Computed values

At the r2SCAN+rVV10 level, initially bare Si(100), with buckled dimers (p(2×2)), after adsorbing 16.9 F per nm² (1.18 nm² cell) (remark: a rebuilt layer, which a real surface needn't reach; from a provisional projection) shows an average ICOHP per intact Si–Si back bond before the surface is modified, for a lifted surface Si that goes on to bind 3 added F of -5.71 eV and an average ICOHP per intact back bond to Si on the modified surface (raised surface Si coordinated by 3 added F) of -5.92 eV.